Calculated properties

HSE03 gives ZrTa2Hf3 (P4/mmm, No. 123) a N(E) within ~0.2 eV of EF of 1.460 states/eV per atom.
DFT-r2SCAN gives Ca4Cu4SbAs3 (I4mm) a ΔHf of -0.82 eV atom⁻¹.
DFT (LDA) gives La2CoSn (R3m, No. 160) a N(E) within ~0.2 eV of EF of 0.882 states/eV per atom and a mean Fermi speed of 2.533 10⁵ m/s.
DFT-PBEsol predicts that HfZrSi4C6 (Cm, No. 8) has a longitudinal wave velocity of the polycrystalline aggregate of 7.214 km s⁻¹, a S-wave velocity of the polycrystalline material of 3.470 km s⁻¹ and a Debye temperature ΘD from the average sound velocity of 507.5 K.
DFT-HSE06 predicts that ErCoCu (Imma, No. 74) (remark: doubtful: it relaxed to a cell whose proportions differ from the given one's by over 8%) has a calculated VBM–CBM gap of 0.00 eV.
DFT-PBEsol gives Ga4AlN2As3 (R3m, No. 160) a lowest optical phonon frequency at Γ (imaginary shown as negative) of 44.92 cm-1.
MACE-MPA-0 (machine-learned potential) predicts that Ti2V2Ir (I4/mmm) has a mean atomic volume of 14.6 Å^3/atom.
MS-PBEl predicts that HfTiO4 (I-4m2, No. 119) has a calculated lowest direct band-gap energy E_dir of 2.883 eV.